Within r²SCAN+rVV10, Sn3Sb2Se3 (Pm-3m, no. 221) is found to have a volume of 27.0 Å³/atom.